Calculated properties

Within rev-vdW-DF2//r2SCAN+rVV10, the reaction O-WF5* + iPrOH → O-WF4(OiPr)* + HF (co-reactant's ligand exchange; following O-H* + WF6 → O-WF5* + HF; the grafted W is bonded to one O of the surface) on α-cristobalite SiO2(101) with 4.9 single silanols per nm² (1.63 nm² cell) (remark: r2SCAN+rVV10 missed its lab check on barriers) is found to have an intrinsic activation energy (adsorbed state to transition state) of 0.99 eV, a transition-state energy relative to the separated reactants of 0.10 eV and a reverse barrier from the adsorbed products of 0.70 eV.

The recoil ejection of H2O from the surface of hydroxylated monoclinic ZrO2(-111), with 2.3 terminal OH, 2.3 bridging OH and 2.3 H2O per nm² (center-of-mass impulse on H2O along the outward normal, with its O atom 0.23 Å below the highest atom and 1 O-Zr bond to the substrate, cell area 1.33 nm², T = 0 K) was studied in PBEsol on r2SCAN geometries (remark: not checked against measurements), where its rigid separation energy of neutral H2O from the surface (no atoms relaxed) equals 1.56 eV.

Ru(acac)3 adsorbed on Ru(10-15) precovered with 4.1 CH3 per nm² (1.69 nm² cell, acac: acetylacetonate) was studied in RPBE//rev-vdW-DF2 (remark: the same calculation in rev-vdW-DF2 missed its lab check on clean surfaces), where its E_ad (negative = bound) equals 1.95 eV and its weakening of adsorption relative to the clean surface (positive if weaker) equals 3.40 eV.

Within TASK on r2SCAN+rVV10 geometries, 2H-MoS2 (P63/mmc) with Si on 2.08% of the S sites (7.7×10²⁰ cm⁻³) (bulk layered crystal, periodic array of neutral dopants, at the undoped r2SCAN+rVV10 lattice, no spin-orbit coupling) (remark: not checked against measurements) is found to have an energy of the conduction valley at K relative to the valley between Γ and K (undoped host) of -0.072 eV and a change on doping in the energy of the conduction valley at K relative to the valley between Γ and K of 0.038 eV.

Within rev-vdW-DF2, CH3 adsorbed on Si-terminated IrSi(011) (axes b < a < c) precovered with 5.1 F per nm² (1.57 nm² cell) is found to have a Bader net charge Q_ads of -0.04 e, a work function shift upon adsorption of -0.15 eV and a harmonic ν_max of the adsorbate of 3076 cm^-1.

Within ωB97M-V/SMD//B3LYP-D4, Si-Si bond cleavage in Si(SiH3)2(OH)-SiH3 (a cluster model of silicon) by OH⁻ in aqueous solution (plus 6 explicit H2O, etchant conc. 1 M, proceeding associatively) (remark: this method missed its lab check) is found to have a gas-phase electronic energy component of the Gibbs free energy of activation at 25 °C of 59.5 kJ/mol, a continuum solvation contribution to ΔG‡ at 25 °C of -5.9 kJ/mol, a zero-point correction to the Gibbs free energy barrier at 25 °C of -11.7 kJ/mol, a thermal enthalpy contribution to ΔG‡ at 25 °C of -2.4 kJ/mol and a −TΔ‡S (25 °C) of 6.0 kJ/mol.

Within LAK on r2SCAN geometries, an In atom (neighbours O at 2.06, 2.14, 2.16, 2.18 and 2.25 Å; nearest metal Zn at 3.04 Å; 5.19 Å from the defect) at an O vacancy with one H 4.0 Å away (charge 0; as H on metal; the missing O was bonded to 1 Ga and 3 Zn; the metals nearest to the vacant site are Zn at 1.6 Å, Zn at 1.7 Å, Zn at 1.8 Å, Zn at 3.5 Å and Zn at 3.5 Å) in a-In–Ga–Zn–O with cation ratio In:Ga:Zn = 1:3:6 (remark: not checked against measurements; a learned potential made the glass; the isotropic part lacks core polarization; this form is never the stable one in HSE06) is found to have an isotropic part of the ¹¹⁵In hyperfine tensor of 37.6 MHz, a principal ¹¹⁵In hyperfine coupling constant of least magnitude of 35.4 MHz, a ¹¹⁵In A-tensor principal value (middle by absolute value) of 36.0 MHz and a ¹¹⁵In hyperfine coupling tensor principal component (largest in magnitude) of 41.4 MHz.

gaseous Ru(CO)2(NH3) (name: amminedicarbonylruthenium) was studied in G0W0@ωB97X-D3(BJ)//ωB97X-D3(BJ) (remark: not checked against measurements), where its negative of the energy of occupied level 13 relative to vacuum, counted from the highest, degenerate levels grouped equals 33.2 eV.

the reaction SiH3Cl* → SiH2Cl* + H* on Ni/Si-terminated NiSi(111) precovered with 1.9 (EtCp) per nm² (surface cell area 1.54 nm²) was studied in harmonic transition-state theory on optB88-vdW//rev-vdW-DF2 (remark: the same calculation in rev-vdW-DF2 missed its lab check on clean surfaces' barriers; an adsorbed state may be short-lived; no saddle, as the path falls straight to the products), where its lg(k_fwd/s⁻¹) at 200 °C equals 10.9, its lg(k_fwd/s⁻¹) at 300 °C equals 11.2 and its lg(k_fwd/s⁻¹) at 400 °C equals 11.3.

CH3C(CH3)NCCH2 adsorbate on Al/Cu-terminated η2-CuAl(001) slab (axes b < c < a) was studied in rev-vdW-DF2 (remark: this method missed its lab check), where its formation energy relative to CH4(g), NH3(g) and H2(g) equals 4.41 eV.

Pt on the Zn site (Pt(Zn)) in wurtzite OZn in No. 186 (charge -1, spin 1/2, about Cs symmetry, nucleus: Zn with 4 O at 1.96 to 1.97 Å, 5.02 Å from the atom with the most spin) was studied in DFT-HSE06, where its ⁶⁷Zn quadrupolar coupling constant C_Q equals 0.76 MHz, its η_EFG equals 0.81, its site spin magnetisation (Voronoi-cell integration) equals 0.005 electrons, its s-orbital spin population in the atom's PAW sphere equals 0.002 electrons, its spin-up minus spin-down p occupation in the atom's PAW sphere equals 0.002 electrons and its d-orbital spin population in the atom's PAW sphere equals 0.001 electrons.

A Zn atom (bonded to 4 O; 3.49 Å from the defect) at an O vacancy holding one H (charge -1; as H on metal; the missing O was bonded to 1 In, 1 Ga and 2 Zn; nearest metals Ga at 1.8 Å, Zn at 1.8 Å, In at 2.4 Å, Zn at 2.4 Å and Ga at 2.6 Å) in a-In–Ga–Zn–O with cation ratio In:Ga:Zn = 3:2:1 was studied in HSE06 on r2SCAN geometries (remark: such values missed their lab check; a learned potential made the glass; it may ionize in a larger cell; metals trap two of the electrons, and in HSE06 such forms are almost never as stable as charge +1; the sign means little, as η is near 1), where its C_Q (e²qQ/h) of ⁶⁷Zn equals -26.5 MHz.

O on Si's site in diamond cubic Si in Fd-3m (net spin 1 μB at charge +1 and 0 μB at charge 0) was studied in DFT-r2SCAN (remark: it has rearranged away from the named sites; a lower electronic state was found; one charge would lose its carrier to a band; from an extrapolated curve; such values missed their lab check), where its relaxation energy in charge state +1, from the equilibrium geometry of charge state 0 equals 0.37 eV and its Huang–Rhys factor in charge state +1, starting from the geometry of charge state 0 equals 24.

Ga on Hf's site next to a vacancy of O in HfZrO4 in Pc (polar orthorhombic phase, Hf and Zr in alternate (001) planes, charge +2, spin 1/2, on the O site with 2 Hf and 1 Zr at a mean 2.11 Å, about C1 symmetry, nucleus: Zr with 7 O at 2.02 to 2.32 Å, 2.32 Å from the atom with the most spin) was studied in DD-PBE0 on HSE06 geometries (remark: the isotropic part lacks core polarization), where its b(⁹¹Zr) (axial hf coupling, A∥ = a + 2b) equals 0.42 MHz.

Within r2SCAN+rVV10 with HSE06 band edges, Co at an interstitial site (Co(i)) in Al4AsSb3 in No. 215 (alloy with ordered site occupancies) (remark: a lower state may be missing) is found to have a maximum stable charge state, q_max of 1 e and a lowest stable charge state of 0.00 e.

Within DFT-r2SCAN, Ru diffusion along the Σ7(321)[-111] STGB in fcc Ir (remark: this method missed its lab check; not relaxed in its magnetic state) is found to have a segregation energy from the energetically most favorable site in bulk iridium (negative if exothermic) of -0.03 eV.